Calculated properties

freestanding ZrO₂ membrane with (001) faces and 6 cation layers, derived from the monoclinic P21/c polymorph, under +1.5% biaxial strain, clean surfaces
functional: r²SCAN+rVV10
remark: the same calculation in HSE06 missed its lab check; the k-mesh can miss a band edge
IE from the bulk valence band edge (two-face mean): 7.51 eV

phosphorus-doped SiGe (F-43m) with a dopant concentration of 3.7×10²⁰ atoms/cm³ (1.56% of the silicon replaced), ordered alloy, periodically repeated neutral dopants, lattice constants fixed at the undoped r2SCAN values, no SOC
functional: HSE06 on r²SCAN geometries
remark: not checked against measurements
Fermi energy referenced to the CBM (RBA, dopant-free host, same electron density): 0.155 eV
rigid-band DOS at EF of the host at the same n-type carrier concentration: 3.6e+21 per eV per cm³

adsorbate-free Si(001)-(2x1), band of the Si-H stretch of SiH bonded to three Si (one mode per cell) at the reacting site after the step Si2H6(g) → Si2H5* + H* (at neighbouring atoms of two dimers in one row (bare Si and bare Ge)), in-plane cell area of 2.4 nm²
functional: rev-vdW-DF2
remark: not checked against measurements; the product may have lower forms
infrared intensity per cell for polarization perpendicular to the surface: 11 km/mol

amorphous In-Ga-Zn-O (In:Ga:Zn = 2:1:1), O atom (bonded to 3 In and 1 Zn at 2.07 to 2.35 Å), non-defective cell, melt-quench realization 5
functional: LAK on r²SCAN geometries
remark: such values missed their lab check; a learned potential made the glass
NQCC C_Q for ¹⁷O: -2.55 MHz